Computed values

trigonal SrMnSeO6 (P312, no. 149) was studied in r2SCAN+U, where its rms displacement at 298 K (Sr, c) equals 0.070 Å, its rms displacement at 298 K (Sr, perpendicular to c) equals 0.088 Å, its rms displacement at 298 K (Mn, c) equals 0.075 Å, its rms displacement at 298 K (Mn, perpendicular to c) equals 0.057 Å, its rms displacement at 298 K (Se, c) equals 0.070 Å and its rms displacement at 298 K (Se, perpendicular to c) equals 0.056 Å.
Within r2SCAN+U, tetragonal Mg14NiVO16 (P4/mmm, no. 123) is found to have a rms displacement at 298 K (Mg, c) of 0.063 Å, a rms displacement at 298 K (Mg, perpendicular to c) of 0.063 Å, a rms displacement at 298 K (Ni, c) of 0.058 Å, a rms displacement at 298 K (Ni, perpendicular to c) of 0.058 Å, a rms displacement at 298 K (V, c) of 0.051 Å and a rms displacement at 298 K (V, perpendicular to c) of 0.053 Å.
Within r2SCAN, monoclinic Na2AgF4 (P21/c, no. 14) is found to have a rms displacement at 298 K (Na, a) of 0.129 Å, a rms displacement at 298 K (Na, b) of 0.133 Å, a rms displacement at 298 K (Na, c) of 0.131 Å, a rms displacement at 298 K (Ag, a) of 0.116 Å, a rms displacement at 298 K (Ag, b) of 0.113 Å and a rms displacement at 298 K (Ag, c) of 0.113 Å.
LaCuTe2 (P2/m) was studied in r2SCAN+rVV10, where its rms displacement at 298 K (Te, a) equals 0.098 Å, its rms displacement at 298 K (Te, b) equals 0.103 Å and its rms displacement at 298 K (Te, c) equals 0.107 Å.
D022 niobium trialuminide was studied in r2SCAN, where its rms displacement at 298 K (Nb, c) equals 0.051 Å, its rms displacement at 298 K (Nb, perpendicular to c) equals 0.051 Å, its rms displacement at 298 K (Al, c) equals 0.078 Å and its rms displacement at 298 K (Al, perpendicular to c) equals 0.068 Å.
MgSO4 (Pnma) was studied in r2SCAN, where its rms displacement at 298 K (Mg, a) equals 0.098 Å, its rms displacement at 298 K (Mg, b) equals 0.093 Å, its rms displacement at 298 K (Mg, c) equals 0.102 Å, its rms displacement at 298 K (S, a) equals 0.065 Å, its rms displacement at 298 K (S, b) equals 0.075 Å and its rms displacement at 298 K (S, c) equals 0.068 Å.
Within r2SCAN, trigonal CaZn2N2 (P-3m1, no. 164) is found to have a rms displacement at 298 K (Ca, c) of 0.078 Å, a rms displacement at 298 K (Ca, perpendicular to c) of 0.071 Å, a rms displacement at 298 K (Zn, c) of 0.078 Å, a rms displacement at 298 K (Zn, perpendicular to c) of 0.076 Å, a rms displacement at 298 K (N, c) of 0.080 Å and a rms displacement at 298 K (N, perpendicular to c) of 0.068 Å.
monoclinic WSb2O6 (P21, no. 4) was studied in r2SCAN, where its rms displacement at 298 K (O, a) equals 0.094 Å, its rms displacement at 298 K (O, b) equals 0.112 Å and its rms displacement at 298 K (O, c) equals 0.094 Å.
ZnCoP2O7 (P21/c) was studied in r2SCAN+U, where its rms displacement at 298 K (Zn, a) equals 0.076 Å, its rms displacement at 298 K (Zn, b) equals 0.073 Å, its rms displacement at 298 K (Zn, c) equals 0.094 Å, its rms displacement at 298 K (Co, a) equals 0.076 Å, its rms displacement at 298 K (Co, b) equals 0.071 Å and its rms displacement at 298 K (Co, c) equals 0.086 Å.
NH4CdCl3-type rubidium lead triiodide was studied in r2SCAN+rVV10, where its rms displacement at 298 K (Rb, a) equals 0.218 Å, its rms displacement at 298 K (Rb, b) equals 0.176 Å, its rms displacement at 298 K (Rb, c) equals 0.188 Å, its rms displacement at 298 K (Pb, a) equals 0.162 Å, its rms displacement at 298 K (Pb, b) equals 0.139 Å and its rms displacement at 298 K (Pb, c) equals 0.155 Å.
Within r2SCAN+rVV10, orthorhombic BaDyCuTe3 (Cmcm, no. 63) is found to have a rms displacement at 298 K (Ba, a) of 0.096 Å, a rms displacement at 298 K (Ba, b) of 0.120 Å, a rms displacement at 298 K (Ba, c) of 0.141 Å, a rms displacement at 298 K (Dy, a) of 0.099 Å, a rms displacement at 298 K (Dy, b) of 0.108 Å and a rms displacement at 298 K (Dy, c) of 0.102 Å.
Within r2SCAN, monoclinic Rb2CO3 (rubidium carbonate) (P21/c, no. 14) is found to have a rms displacement at 298 K (O, a) of 0.135 Å, a rms displacement at 298 K (O, b) of 0.144 Å and a rms displacement at 298 K (O, c) of 0.200 Å.